Formula & Space group & System & Theory & Direction-averaged hole mass m$_h$ (harmonic mean) [m_0] \\
\hline
Tl2SeCl4Br2 & I4/mmm & -3% biaxial strain in the (001) plane & LDA & 1.248 \\